Calculated properties

formula, symmetry, system, functional, remark, result, lab value
TiTaNbAl5, P4/mmm, -, HSE, -, bulk modulus B0 134 GPa, -
orthorhombic CoBiS (cobalt bismuth sulfide), "Pmn21, No. 31", (010) in-plane biaxial strain of +2.25%, HSE, without LO-TO splitting, ω_max(Γ) 328 cm-1, -
triclinic CaCrBr5Cl, "P1, No. 1", -, r²SCAN, -, net magnetic moment μ 0.25 μB per atom, -
trigonal Mg2In2S3Te2, "P-3m1, No. 164", -, DD-r2SCANH, -, calculated minimum direct energy gap 2.755 eV, -
monoclinic ordered Mo2.5W0.5Pt, "C2/m, No. 12", -, RPA@r2SCAN, -, excess enthalpy over a mechanical mixture of P2/m Mo3Pt and P2/m W3Pt -6.485 meV per atom, -
RaS2, C2/c, -, HSE, -, calculated energy band gap 2.89 eV, -
Ca3SeC3, P-6m2, -, WC, -, elastic stiffness c33 131.1 GPa; elastic stiffness c44 27.17 GPa; Hill-averaged Poisson ratio 0.291; longitudinal sound speed in the polycrystalline material 5.882 km s⁻¹; polycrystalline transverse sound velocity 3.193 km s⁻¹; Debye temperature ΘD from the average sound velocity 401.0 K, -
tetragonal BeCd3O4 (beryllium cadmium oxide), "I-42m, No. 121", -, GGA-PBEsol, -, bulk modulus B0 127 GPa, -
monoclinic Al3P2Sb, "Cm, No. 8", -, HISS, -, calculated energy band gap 1.43 eV, -
tetragonal LaScSe2 (lanthanum scandium selenide), "P4/mmm, No. 123", -, LDA, -, calculated energy band gap 0.00 eV, -
Zn2Ga2S5, P-3m1, -, BEEF-vdW, -, average volume per atom 20.6 Å³ per atom, -
L12 Ni3Pd, -, -, rVV10, -, elastic stiffness c12 147.5 GPa; elastic stiffness c44 106.8 GPa; maximum atom-resolved spin moment 0.733 μB; Hill-averaged Poisson ratio 0.308; longitudinal sound speed in the polycrystalline material 5.513 km s⁻¹; polycrystalline transverse sound velocity 2.902 km s⁻¹, -
CdGa4P4Se, R3m, +1% uniaxial strain along [0001], r²SCAN, -, total (electronic + ionic) dielectric constant 11.6, -
monoclinic Ba2SrPbSe4 (barium strontium lead selenide), "P2/m, No. 10", (001) in-plane biaxial strain of +1.5%, PET-OMat-S (machine-learned potential), -, E_strain 2.816 meV per atom; direction-averaged in-plane stress σip (positive for tension) 0.872 GPa, -
tetragonal Rb-In-Pb-Sn compound Rb2In2PbSn, "P4mm, No. 99", strained +1.8% in shear between [001] and [110], HISS, -, calculated energy band gap 0.00 eV, -
In4GaBP6, C222, -, GGA-PBEsol, -, longitudinal sound speed in the polycrystalline material 5.322 km s⁻¹; polycrystalline transverse sound velocity 2.917 km s⁻¹; Debye temperature ΘD from the average sound velocity 347.2 K, -
hexagonal Y-Cu-Pd-In compound Y3Cu2PdIn3, "P-62m, No. 189", -, PET-MAD-S 1.6 (machine-learned potential), doubtful: it relaxed to a cell whose proportions differ from the given one's by over 8%, elastic stiffness c44 57.19 GPa; maximum zone-centre vibrational frequency of the computational cell 169.8 cm-1; excess enthalpy over a mechanical mixture of P-62m YCuIn and P-62m YPdIn 10.71 meV per atom; Hill-averaged Poisson ratio 0.308; longitudinal sound speed in the polycrystalline material 4.040 km s⁻¹; polycrystalline transverse sound velocity 2.126 km s⁻¹, -
AlIn3P2AsSb, P1, -, r²SCAN, -, calculated energy band gap 0.91 eV, -
tetragonal Co-Ir-Ag compound CoIrAg, "I4mm, No. 107", with the lattice vectors of CoNiAg, WC, -, net magnetic moment μ 0.43 μB per atom, -
tetragonal Li-Zn-Ga-Mg compound LiZn2GaMg, "I-4m2, No. 119", -, AM05, -, average volume per atom 18.7 Å³ per atom, -
orthorhombic Nb-W-Mo compound NbW2Mo9, "Immm, No. 71", (010) in-plane biaxial strain of +1.5%, r²SCAN, doubtful, E_strain 9.687 meV per atom, -
cubic MoGe (molybdenum germanide), "Pm-3m, No. 221", with the lattice vectors of MoSi, HSE, without LO-TO splitting, ω_max(Γ) 240 cm-1, -
orthorhombic Ta-Al compound Ta2Al, "Fmmm, No. 69", -, RPA@r2SCAN, -, formation energy per atom -0.15 eV per atom, "Ta2Al (P42/mnm): formation enthalpy -34.2 kJ/mol (298 K, Knudsen effusion mass spectrometry)"
cubic Sr-La-Cu-Ga compound SrLaCuGa, "F-43m, No. 216", -, PET-MAD-S 1.6 (machine-learned potential), -, longitudinal sound speed in the polycrystalline material 3.400 km s⁻¹; polycrystalline transverse sound velocity 1.721 km s⁻¹; Debye temperature ΘD from the average sound velocity 193.3 K, -